First-principles data

Within GGA-PBEsol, ScNiAs (F-43m) is found to have a bulk modulus B_0 of 129 GPa. Within GFN1-xTB (tight binding), triclinic HgCu₂BrCl₂I (P1, No. 1) is found to have a bulk modulus B_0 of 18 GPa. monoclinic Tl₂AgRbBrCl₃ (Pm, No. 6) was studied in GGA-PBEsol, where its bulk modulus B_0 equals 15 GPa. Ca2SnS3 (Immm) was studied in GGA-PBEsol, where its bulk modulus B_0 equals 61 GPa. Within SevenNet-l3i5 (machine-learned potential), trigonal CrMgTeO₆ (P312, No. 149) is found to have a bulk modulus B_0 of 104 GPa. Within GGA-PBEsol, CuPdP (F-43m) is found to have a bulk modulus B_0 of 160 GPa. cubic Cu₄InLi (F4̄3m, No. 216) was studied in GGA-PBEsol, where its bulk modulus B_0 equals 106 GPa. Within SevenNet-0 (machine-learned potential), cubic BaTeF₆ (Fm3̄m, No. 225) is found to have a bulk modulus B_0 of 41 GPa.